Computed values

- In2TeO6 (P321): derived from first-order quasi-harmonic phonons in HSE06 (with r²SCAN's k-mesh correction) adiabatic-to-isothermal elastic relaxation strength at room temperature with the HSE06 hybrid functional 4.30 parts per thousand